We ran DFT-r2SCAN on Ga₅As₂PS₃ [Pmm2] and found that its 44 component of the elastic stiffness tensor in Voigt notation is 30.7 GPa, its 55 component of the elastic stiffness tensor in Voigt notation is 45.3 GPa and its 66 component of the elastic stiffness tensor in Voigt notation is 16.0 GPa. We ran DFT-r2SCAN on Sc2Pt2In [Immm] and found that its 11 component of the elastic stiffness tensor in Voigt notation is 233 GPa, its 12 component of the elastic stiffness tensor in Voigt notation is 105 GPa, its 13 component of the elastic stiffness tensor in Voigt notation is 83.1 GPa, its 22 component of the elastic stiffness tensor in Voigt notation is 272 GPa, its 23 component of the elastic stiffness tensor in Voigt notation is 70.3 GPa and its 33 component of the elastic stiffness tensor in Voigt notation is 170 GPa. When CsLiF₂ [C2/c] is calculated with DFT-r2SCAN, the 44 component of the elastic stiffness tensor in Voigt notation is 6.9 GPa, the 55 component of the elastic stiffness tensor in Voigt notation is 9.6 GPa, the 66 component of the elastic stiffness tensor in Voigt notation is 8.3 GPa, the 15 component of the elastic stiffness tensor in Voigt notation is -3.5 GPa, the 25 component of the elastic stiffness tensor in Voigt notation is 2.9 GPa and the 35 component of the elastic stiffness tensor in Voigt notation is -3.3 GPa. We ran r2SCAN+U on PrMnGeO₅ [P1̄] and found that its 24 component of the elastic stiffness tensor in Voigt notation is 13.8 GPa, its 25 component of the elastic stiffness tensor in Voigt notation is 2.1 GPa, its 26 component of the elastic stiffness tensor in Voigt notation is -5.2 GPa, its 34 component of the elastic stiffness tensor in Voigt notation is -17.4 GPa, its 35 component of the elastic stiffness tensor in Voigt notation is -24.3 GPa and its 36 component of the elastic stiffness tensor in Voigt notation is -3.5 GPa.